| crystal | space group | system | functional | remark | result |
|---|---|---|---|---|---|
| B$_{6}$AlInSb$_{6}$As$_{2}$ | Fmm2 | - | MACE-MPA-0 (machine-learned potential) | - | bulk modulus B 96 GPa |
| Mg$_{2}$Y$_{2}$Cu | C2/c | $\mathrm{v_{Mg}}^{0}$, 30-atom cell, from the pure elements | MACE-MPA-0 (machine-learned potential) | - | ΔE$_{f}$ 1.20 eV |
| CoPt$_{3}$Ni$_{2}$Al$_{6}$ | C2/m | $\mathrm{Ge_{Al}}$ (next to 2 Co, 2 Ni and 4 Pt), 1 in 12 | DFT-PBEsol | not the ground state | substitution energy 1.54 eV |
| TiSiSb | - | film, in (100) orientation,, about 9 Å thick (on the ordered crystal's own axes), with V for the outermost Ti | DFT-r2SCAN | - | near-Fermi-level density of states (DOS, window half-width ≈ 0.2 eV) 0.572 states/eV per atom; spin polarization P close to the Fermi level -7.67 %; maximum atom-resolved spin moment 1.619 μB |
| BaFeRhP$_{2}$(100) surface | I-4m2 | 7.7 Å film | PBEsol+DMFT | - | long-time d-shell moment in the paramagnet (maximum over sites) 1.828 μB; maximum instantaneous local moment of a d shell 2.252 μB |
| TaWMoP$_{3}$ | P-6m2 | $\mathrm{Ag_{Mo}}$, 1 in 6 | r2SCAN+rVV10 | - | near-Fermi-level density of states (DOS, window half-width ≈ 0.4 eV) 0.387 states/eV per atom |
| FePd$_{3}$Cu(100) surface | Cmcm | 3.9 Å film | LDA+SOC | - | electron work function 5.31 eV |
| HfSe(100) surface | I4$_{1}$md | 10.6 Å film | DFT-HSE06 | - | ionisation energy 4.24 eV |